First-principles data

1. CdSnWO6 (100) [P42nm], 9.7-Å-thick slab: DFT (r2SCAN) electron affinity χ 5.17 eV
2. MgSn2Sb2 [Cmc21], (110) surface, 9.1 Å film: DFT (PBEsol) electron affinity χ 4.02 eV
3. CdInSbSe [R3m], (11-20) surface, 13.4 Å film: DFT-LDA electron affinity χ 4.53 eV
4. SrAlSiH, (11-20) film, t ≈ 8 Å, outermost H atoms replaced with F: rev-vdW-DF2 electron affinity χ 3.47 eV
5. Mg2SnSiP4 [I-4], (100) surface, 11.6 Å film: hybrid DFT (HSE06) electron affinity χ 3.73 eV
6. Pb4SnSe2Te3 (010) [Cm], 6.7-Å-thick slab: hybrid DFT (HSE06) electron affinity χ 3.89 eV
7. Hf2N2O (010) [P21/m], 5.1-Å-thick slab: BEEF-vdW electron affinity χ 2.87 eV
8. Hf2PtSe3Te3 [Cm], sheet, 1-layer: rVV10 electron affinity χ 4.61 eV